* Co2Pt3Ge3 (space group No. 55), treated as non-magnetic: r²SCAN formation energy -0.09 eV per atom
* BaZn3Al2 (space group No. 63): r²SCAN formation energy -0.25 eV per atom
* V3Re2Os2Al (space group No. 139): r²SCAN formation energy -0.47 eV per atom
* CuSiO3 (copper metasilicate) (space group No. 83): r2SCAN+U+rVV10 formation energy -2.11 eV per atom
* NaOH·H2O (space group No. 61): r²SCAN formation energy -1.26 eV per atom [expt.: formation enthalpy = -732.7 kJ/mol for NaOH(H2O), or -1.266 eV/atom (298 K)]
* Ac4Be3O9 (space group No. 146): r²SCAN formation energy -3.33 eV per atom
* CuAlGeSiP4 (space group No. 82): r²SCAN formation energy -0.33 eV per atom
* RbSr3Cu11FeO16 (space group No. 8): HSE formation energy -1.21 eV per atom